DFT results

Formula; Space group; Functional; Result
Br8Cu2Te; C2/m; r²SCAN+rVV10; "exfoliation energy (E_exf) 10.9 meV/Å^2; energy per atom required to isolate a layer from the bulk 67 meV atom⁻¹; monolayer IP 6.43 eV"
BiNaO3Pb; P2_1/m; r²SCAN+rVV10; "exfoliation energy (E_exf) 18.0 meV/Å^2; energy per atom required to isolate a layer from the bulk 51 meV atom⁻¹; interlayer binding energy for an energetically more favourable stacking 21.2 meV/Å^2; monolayer IP 4.76 eV"
calcium monocarbide; C2/m; r²SCAN+rVV10; "exfoliation energy (E_exf) 70.0 meV/Å^2; energy per atom required to isolate a layer from the bulk 235 meV atom⁻¹; density of states D(EF) of the free-standing layer 0.45 per eV per atom; monolayer WF 3.51 eV; layer thickness between outermost atomic planes 2.95 Å"
MnPt2Se6; C2/m; r²SCAN+rVV10; "exfoliation energy (E_exf) 20.0 meV/Å^2; energy per atom required to isolate a layer from the bulk 76 meV atom⁻¹; interlayer binding energy for an energetically more favourable stacking 20.8 meV/Å^2"
AgNb2S4; P3m1; r²SCAN+rVV10; "exfoliation energy (E_exf) 24.9 meV/Å^2; energy per atom required to isolate a layer from the bulk 35 meV atom⁻¹; interlayer binding energy for an energetically more favourable stacking 27.2 meV/Å^2; density of states D(EF) of the free-standing layer 0.36 per eV per atom; monolayer WF 5.97 eV"
MnSSe; R3m; r²SCAN+rVV10; "exfoliation energy (E_exf) 20.0 meV/Å^2; energy per atom required to isolate a layer from the bulk 68 meV atom⁻¹; interlayer binding energy for an energetically more favourable stacking 20.2 meV/Å^2; vacuum level difference between the two sides of the monolayer 0.58 eV"
KN2SO2F5; P21/m; r²SCAN+rVV10; "exfoliation energy (E_exf) 12.1 meV/Å^2; energy per atom required to isolate a layer from the bulk 15 meV atom⁻¹; monolayer IP 7.59 eV; monolayer electron affinity 3.43 eV"
BaO4Sb2; C2/m; r²SCAN+rVV10; "exfoliation energy (E_exf) 15.0 meV/Å^2; energy per atom required to isolate a layer from the bulk 32 meV atom⁻¹; monolayer IP 5.64 eV"
SrSb2F12; P-1; r²SCAN+rVV10; "exfoliation energy (E_exf) 17.6 meV/Å^2; energy per atom required to isolate a layer from the bulk 27 meV atom⁻¹; monolayer IP 11.23 eV"
Br8Cd3Cu2; C2/m; r²SCAN+rVV10; "exfoliation energy (E_exf) 14.2 meV/Å^2; energy per atom required to isolate a layer from the bulk 60 meV atom⁻¹; monolayer IP 5.89 eV; monolayer electron affinity 3.64 eV; layer thickness between outermost atomic planes 3.26 Å"
Ca2P2S6; C2/m; r²SCAN+rVV10; "exfoliation energy (E_exf) 12.8 meV/Å^2; energy per atom required to isolate a layer from the bulk 47 meV atom⁻¹; monolayer IP 7.16 eV; monolayer electron affinity 4.16 eV; layer thickness between outermost atomic planes 3.37 Å"
CdMn2I6; C2/m; r²SCAN+U+rVV10; "exfoliation energy (E_exf) 11.0 meV/Å^2; energy per atom required to isolate a layer from the bulk 38 meV atom⁻¹; interlayer binding energy for an energetically more favourable stacking 13.3 meV/Å^2"
HfSnTe4; Cmc2_1; r²SCAN+rVV10; "exfoliation energy (E_exf) 21.4 meV/Å^2; energy per atom required to isolate a layer from the bulk 83 meV atom⁻¹; monolayer IP 4.83 eV"
FRhSe; C2/m; r²SCAN+rVV10; "exfoliation energy (E_exf) 22.9 meV/Å^2; energy per atom required to isolate a layer from the bulk 79 meV atom⁻¹; monolayer IP 6.02 eV; monolayer electron affinity 4.72 eV"
In3SeCl7; P3m1; r²SCAN+rVV10; "exfoliation energy (E_exf) 11.0 meV/Å^2; energy per atom required to isolate a layer from the bulk 48 meV atom⁻¹; interlayer binding energy for an energetically more favourable stacking 11.3 meV/Å^2; vacuum level difference between the two sides of the monolayer 0.08 eV; layer thickness between outermost atomic planes 3.13 Å"
Br2FSnTl; P2_1/m; r²SCAN+rVV10; "exfoliation energy (E_exf) 17.5 meV/Å^2; energy per atom required to isolate a layer from the bulk 60 meV atom⁻¹; monolayer IP 5.94 eV"